{"compound": "Tl2Ni(SeO3)2", "space_group": "C2/m", "method": "r2SCAN+U+rVV10", "mean Bader charge (Tl) [e]": 0.76, "mean Bader charge (Ni) [e]": 1.37, "mean Bader charge (Se) [e]": 2.02, "mean Bader charge (O) [e]": -1.15}
{"compound": "NaZn2AlSe4", "space_group": "I-42m", "method": "r2SCAN+rVV10", "mean Bader charge (Na) [e]": 0.83, "mean Bader charge (Zn) [e]": 0.85, "mean Bader charge (Al) [e]": 2.24, "mean Bader charge (Se) [e]": -1.19}
{"compound": "K7SrLu2B15O30", "space_group": "R32", "method": "r2SCAN", "mean Bader charge (K) [e]": 0.88, "mean Bader charge (Sr) [e]": 1.68, "mean Bader charge (Lu) [e]": 2.30, "mean Bader charge (B) [e]": 2.41, "mean Bader charge (O) [e]": -1.62}
{"compound": "RhPtCu", "space_group": "P3m1", "method": "r2SCAN", "mean Bader charge (Rh) [e]": 0.00, "mean Bader charge (Pt) [e]": -0.29, "mean Bader charge (Cu) [e]": 0.29}
{"compound": "Ni5Al2", "space_group": "Cccm", "method": "r2SCAN", "mean Bader charge (Ni) [e]": -0.78, "mean Bader charge (Al) [e]": 1.96}
{"compound": "BaIrZn2Sn", "space_group": "P4/mmm", "method": "r2SCAN", "mean Bader charge (Ba) [e]": 1.16, "mean Bader charge (Ir) [e]": -1.33, "mean Bader charge (Zn) [e]": 0.12, "mean Bader charge (Sn) [e]": -0.07}
{"compound": "TaRuAs", "space_group": "F-43m", "method": "r2SCAN", "mean Bader charge (Ta) [e]": 1.44, "mean Bader charge (Ru) [e]": -0.89, "mean Bader charge (As) [e]": -0.55}
{"compound": "ScPdCu", "space_group": "Cmcm", "method": "r2SCAN", "mean Bader charge (Sc) [e]": 1.61, "mean Bader charge (Pd) [e]": -1.32, "mean Bader charge (Cu) [e]": -0.28}